First-principles data

Task: estimate the r2SCAN+rVV10 result for triclinic C10H9NO4 (P-1).
Answer: energy separation between the two highest valence bands 0.27 eV

Q: What does r2SCAN+rVV10 give for C26H32N2O13 (C2)?
A: The energy separation between the two highest valence bands is 0.02 eV.

Q: What does r²SCAN give for orthorhombic YAlTiO5 (Pbam)?
A: The energy separation between the two highest valence bands is 0.00 eV.

Q: What does r²SCAN give for Mg2InTaN4 (I-42m)?
A: The energy separation between the two highest valence bands is 0.21 eV.

Q: What does r²SCAN give for trigonal CsKSeO3 (P-3m1)?
A: The energy separation between the two highest valence bands is 0.00 eV.

Q: What does r2SCAN+rVV10 give for Na6SnI8 (Fm-3m)?
A: The energy separation between the two highest valence bands is 0.96 eV.

Task: estimate the r2SCAN+rVV10 result for rhombohedral K2AtCl (R-3m).
Answer: energy separation between the two highest valence bands 0.00 eV

Task: estimate the r2SCAN+rVV10 result for monoclinic Rb2Mg2S3 (C2/m).
Answer: energy separation between the two highest valence bands 0.41 eV

Task: estimate the r²SCAN result for RbBaRhH6 (F-43m).
Answer: energy separation between the two highest valence bands 0.00 eV

Q: What does r²SCAN give for trigonal K2Mg2Si2O7 (P-31m)?
A: The energy separation between the two highest valence bands is 0.00 eV.

Q: What does r2SCAN+rVV10 give for triclinic C9H14AgN3O5 (P-1)?
A: The energy separation between the two highest valence bands is 0.40 eV.

Task: estimate the r2SCAN+rVV10 result for monoclinic C2H10AlN (P21/c).
Answer: energy separation between the two highest valence bands 0.09 eV

Task: estimate the r2SCAN+rVV10 result for hexagonal NaMgBr3 (P-6c2).
Answer: energy separation between the two highest valence bands 0.00 eV

Q: What does r2SCAN+rVV10 give for tetragonal RbLiZnPo2 (I-4m2)?
A: The energy separation between the two highest valence bands is 0.00 eV.

Q: What does r2SCAN+rVV10 give for triclinic C9H11ClFNPd (P-1)?
A: The energy separation between the two highest valence bands is 0.01 eV.

Q: What does r²SCAN give for alpha-Bi(SeO3)Cl?
A: The energy separation between the two highest valence bands is 0.00 eV.

Task: estimate the r2SCAN+rVV10 result for triclinic C11H11N3O (P-1).
Answer: energy separation between the two highest valence bands 0.01 eV

Task: estimate the r2SCAN+rVV10 result for rhombohedral AsI3 (R-3).
Answer: energy separation between the two highest valence bands 0.03 eV

Q: What does r²SCAN give for tetragonal RbSr2Ta3O10 (P4/mmm)?
A: The energy separation between the two highest valence bands is 0.00 eV.

Q: What does r²SCAN give for LiSmP4O12 (C2/c)?
A: The energy separation between the two highest valence bands is 0.00 eV.

Task: estimate the r2SCAN+rVV10 result for triclinic PdC6N4H8Cl2 (P-1).
Answer: energy separation between the two highest valence bands 0.19 eV

Task: estimate the r2SCAN+rVV10 result for monoclinic K2Ag2HgCl6 (C2/m).
Answer: energy separation between the two highest valence bands 0.00 eV

Q: What does r2SCAN+rVV10 give for trigonal NaTlAg2Te2 (P-3m1)?
A: The energy separation between the two highest valence bands is 0.00 eV.

Task: estimate the r2SCAN+U result for rhombohedral Na3Co(NO2)6 (R-3).
Answer: energy separation between the two highest valence bands 0.00 eV